Computed values

| formula | space group | theory | remark | bulk over shear modulus | longitudinal sound speed [km/s] | transverse sound speed [km/s] | mean sound speed [km/s] | Debye temperature [K] | minimum lattice thermal conductivity [W/(m K)] |
|---|---|---|---|---|---|---|---|---|---|
| CaMn5Cl12 | C2/m, #12 | r2SCAN+U+rVV10 | - | 1.88 | 3.68 | 2.05 | 2.29 | 237 | 0.53 |
| Zn3Se2S | Cc, #9 | r²SCAN | - | 2.17 | 4.76 | 2.54 | 2.84 | 303 | 0.70 |
| ordered In1.5Ga0.5Sn | Cmmm, #65 | r²SCAN | metallic, and in good metals electrons carry most of the heat | 4.84 | 2.86 | 1.15 | 1.30 | 130 | 0.32 |
| Ag2MgF4 | Cmmm, #65 | r²SCAN | - | 3.76 | 4.05 | 1.80 | 2.03 | 240 | 0.68 |
| Ca2V3O8 | P63 | r2SCAN+U | - | 4.44 | 6.59 | 2.74 | 3.11 | 399 | 1.3 |
| Ba6Bi2AsP | P21/c | r2SCAN+rVV10 | - | 2.38 | 2.92 | 1.52 | 1.70 | 143 | 0.27 |
| Zr3Se | I-4, #82 | r²SCAN | metallic, and in good metals electrons carry most of the heat | 2.17 | 5.17 | 2.76 | 3.09 | 334 | 0.79 |
| CaSc2O4 | Cmcm, #63 | r²SCAN | - | 1.80 | 8.51 | 4.81 | 5.35 | 699 | 1.9 |
| YbCo2Al8 | Pbam, #55 | r²SCAN | metallic, and in good metals electrons carry most of the heat | 1.38 | 6.61 | 4.02 | 4.44 | 528 | 1.3 |
| Cr5B3 | I4/mcm, #140 | r²SCAN | metallic, and in good metals electrons carry most of the heat | 1.44 | 9.44 | 5.66 | 6.26 | 896 | 2.7 |
| V2Ru3Ga | P4/mmm | r²SCAN | metallic, and in good metals electrons carry most of the heat | 2.13 | 6.42 | 3.45 | 3.85 | 483 | 1.3 |
| ScZrCS | P63mc, #186 | r²SCAN | metallic, and in good metals electrons carry most of the heat | 1.35 | 7.89 | 4.81 | 5.32 | 636 | 1.6 |